Compound	Symmetry	Method	Atomic volume [Å³/atom]
Zn₄SeTe₃	R3m	HISS	27.0
BaCuInSn	R3m	rev-vdW-DF2	29.5